According to a hydrogen-like model (on r2SCAN's band mass), interstitial H in AgInS2 (space group Pna21) (remark: a hydrogen-like estimate) has a donor ionization energy ΔE_D from the conduction band edge of 0.02 eV and a distance of the deepest charge transition level from the closer band edge of 0.02 eV.
According to r2SCAN, against HSE06's band edges, Co on Ga's site in GaAl3N4 (space group Pm) has a donor ionization energy ΔE_D from the conduction band edge of 3.80 eV, an acceptor ionization energy of 2.38 eV and a distance of the deepest charge transition level from the closer band edge of 2.38 eV.
At the r2SCAN+rVV10, against HSE06's band edges level, the point defect Li_{Zn} in Zn(N3)2 (space group No. 14) shows a donor ionization energy ΔE_D from the conduction band edge of 1.96 eV, an acceptor ionization energy of 3.35 eV, a distance of the deepest charge transition level from the closer band edge of 1.96 eV, a peak emission energy E_em of the defect of 0.70 eV and a classical capture barrier of 0.05 eV.
At the a hydrogen-like model (on r2SCAN's band mass) level, the point defect Na_{i} in ordered AlSb0.5P0.5 (space group No. 122) (remark: a hydrogen-like estimate) shows a donor ionization energy ΔE_D from the conduction band edge of 0.04 eV and a distance of the deepest charge transition level from the closer band edge of 0.04 eV.